Simulation summary

r²SCAN gives a (001)-oriented surface of Nb2O15P4 [P2_1, monoclinic] (O termination above 2 O, from the bulk band edges) an ionization potential of 9.01 eV.

HSE06 gives a (110)-oriented surface of strontium gallium tantalate [I4/m, tetragonal] (O termination above GaTaO2, from the bulk band edges) an ionization potential of 7.17 eV.

r²SCAN gives the (001) surface of SrP2O6 [P21/c] (ending in Sr over O, from the bulk band edges) an ionization potential of 5.73 eV.

r²SCAN predicts that a (101)-oriented surface of CrF6Ta [I4/mmm, tetragonal] (Cr termination above 2 F, from the bulk band edges) has an ionization potential of 4.15 eV.

r²SCAN predicts that the (10-11) surface of Zr2Ru3Sb2 [R3m] (ending in Sb over Ru, Zr, Ru, Sb and Ru, from the bulk band edges) has an ionization potential of 4.22 eV.

HSE06 predicts that a (11-1)-oriented surface of BiLuO3 [C2/c, monoclinic] (O termination above BiO, from the bulk band edges) has an ionization potential of 7.60 eV.

r²SCAN predicts that a (0001)-oriented surface of O6RuSrTa [P312, trigonal] (a half layer of Sr termination above 3 O, from the bulk band edges) has an ionization potential of 4.17 eV.

HSE06 predicts that a (101)-oriented surface of As4BeSn2Zn [I-42m, tetragonal] (a half layer of Zn termination above As, from the bulk band edges) has an ionization potential of 5.05 eV.

r2SCAN+U gives a (010)-oriented surface of Ba4FeO8Ta [Cmmm, orthorhombic] (Ba2O2 termination above FeTaO4, from the bulk band edges) an ionization potential of 3.15 eV.

r2SCAN+rVV10 gives the (210) surface of In3AlSb4 [P-43m] (ending in Sb over 2 In, from the bulk band edges) an ionization potential of 4.45 eV.

HSE06 predicts that a (101)-oriented surface of ZrCuSiAs-type AsLaOZn [P4/nmm, tetragonal] (La termination above ZnO, from the bulk band edges) has an ionization potential of 2.99 eV.

HSE06 predicts that a (111)-oriented surface of Cu2LuO4 [C2/c, monoclinic] (O termination above O and LuO, from the bulk band edges) has an ionization potential of 6.48 eV.

r2SCAN+rVV10 predicts that a (001)-oriented surface of C12H10Cl3N2Sb [P-1, triclinic] (Cl termination above 5 H, from the bulk band edges) has an ionization potential of 5.96 eV.

HSE06 gives a (010)-oriented surface of B3La2Na3O9 [Amm2, orthorhombic] (LaB termination above O, from the bulk band edges) an ionization potential of 4.77 eV.

r²SCAN predicts that a (101)-oriented surface of Au2O4Sr [I4_1/a, tetragonal] (a half layer of Au termination above Sr, from the bulk band edges) has an ionization potential of 5.30 eV.

HSE06 predicts that a (11-1)-oriented surface of petedunnite (CaO6Si2Zn) [C2/c, monoclinic] (CaO termination above SiO, from the bulk band edges) has an ionization potential of 7.13 eV.

r²SCAN gives a (11-20)-oriented surface of H7Mg3Re [P6_3/mmc, hexagonal] (a half layer of H termination above Mg3ReH3, from the bulk band edges) an ionization potential of 5.09 eV.

HSE06 predicts that a (110)-oriented surface of Ca2HfO4 [Pbam, orthorhombic] (Ca termination above O, from the bulk band edges) has an ionization potential of 5.10 eV.

r2SCAN+rVV10 predicts that a (60-1)-oriented surface of Bi2O4Sr [C2/m, monoclinic] (Bi termination above O (out of 4 O), a half layer of O, Bi, Sr, Bi, a half layer of O, 3 O (out of 4 O), Bi and Sr, from the bulk band edges) has an ionization potential of 5.10 eV.

HSE06 gives the (10-14) surface of BaTi4(PO4)6 [R-3] (ending in Ti2O4 over O, from the bulk band edges) an ionization potential of 8.74 eV.

r2SCAN+rVV10 predicts that the (11-3) surface of Zn2TeSe [Cm] (ending in Zn2TeSe over Zn2TeSe, from the bulk band edges) has an ionization potential of 5.49 eV.

HSE06 gives a (10-12)-oriented surface of calcium hexafluoroplatinate [P-31c, trigonal] (2 F termination above 2 F, from the bulk band edges) an ionization potential of 9.86 eV.

r²SCAN predicts that a (010)-oriented surface of mullite-type Al4Bi2O9 (Bi (out of BiAl) termination above 2 O, Al (out of BiAl), O, O, Al2O, O, O, BiAl, 2 O, 2 O, BiAl and O, from the bulk band edges) has an ionization potential of 5.85 eV.

r²SCAN gives a (110)-oriented surface of H5MnRb3 [I4/mcm, tetragonal] (Rb termination above 2 H, from the bulk band edges) an ionization potential of 3.44 eV.